First-principles data

* SrWON2 in Pmc21: r2SCAN + spin-orbit coupling r2SCAN E$_g$ w/ SOC 0.62 eV
* AgNO2 in C2: r2SCAN + spin-orbit coupling r2SCAN E$_g$ w/ SOC 1.43 eV
* BiGe$_3$LiTe$_5$ in R3m: r2SCAN + spin-orbit coupling r2SCAN E$_g$ w/ SOC 0.20 eV
* C15H10CsNO5 in P21: r2SCAN + spin-orbit coupling r2SCAN E$_g$ w/ SOC 2.26 eV